Compound & Space group & Case & Method & Remark & V/N [Å³/atom] \\
\hline
Pd$_{3}$Au & I4/mmm, #139 & under 8 GPa & LDA & - & 14.3 \\
Pb2CdSnTe4 & R3m & +1% uniaxial strain along [0001] & SevenNet-l3i5 (machine-learned potential) & - & 33.2 \\
B3 MgSe & - & under 0.5 GPa & r²SCAN & - & 25.9 \\
Cr$_{3}$Ge & Pm-3n, #223 & -4.5% isotropic strain within the (111) plane & r²SCAN & - & 11.1 \\
NaLi3S2 & P-4m2 & - & MACE-MPA-0 (machine-learned potential) & - & 17.9 \\
Hg$_{2}$Zn$_{2}$Se$_{3}$Te & Cm, #8 & +2.4% isotropic strain within the (001) plane & r²SCAN & - & 27.9 \\
TiPtSi & F-43m, #216 & under 6 GPa & LDA & - & 15.8 \\
Hf3TiCN3 & Pmmm & - & MACE-MPA-0 (machine-learned potential) & - & 11.3 \\
Rb4MgP2 & R-3m & - & PBEsol & - & 39.7 \\
SrCuO$_{6}$I & P312, #149 & +0.75% [1-100] uniaxial strain & r²SCAN & - & 13.7 \\
Ta$_{3}$ZrW$_{2}$ & P4/mmm, #123 & - & LDA & - & 17.2 \\
SrMgO2 & P4/nmm & - & vdW-DF3-opt1 & - & 13.6 \\
ZnCdSe$_{2}$ & Cm, #8 & - & Stillinger-Weber (force field) & - & 25.1 \\
SrPdGa$_{3}$ & I4mm, #107 & - & r²SCAN & - & 20.4 \\
LaY$_{2}$F$_{3}$At$_{6}$ & Cm, #8 & - & r2SCAN+D3(BJ) & - & 30.9 \\
4H-SnS$_{2}$ & - & +3% isotropic strain within the (0001) plane & LDA & - & 22.3 \\
LiHfRhPb & F-43m, #216 & - & TM & - & 16.8 \\
Ba$_{2}$CoSn & R3m, #160 & - & vdW-DF-cx & doubtful & 35.6 \\
MgZn$_{4}$SeTe$_{4}$ & Imm2, #44 & +2.4% [001] uniaxial strain & MACE-MPA-0 (machine-learned potential) & - & 29.6 \\
Ti$_{4}$InAl & P-6m2, #187 & - & r²SCAN & - & 17.4 \\
ScP$_{2}$ & P6/mmm, #191 & - & PBEsol & - & 16.1 \\
MoZnB$_{4}$ & Immm, #71 & - & r²SCAN & - & 8.8 \\
full-Heusler TaFe$_{2}$Al & Fm-3m, #225 & under 8 GPa & PET-MAD-S 1.6+D3(BJ) (machine-learned potential) & - & 12.0 \\
CdGaSbSe & R3m, #160 & - & PET-OMAD-S (machine-learned potential) & - & 28.3 \\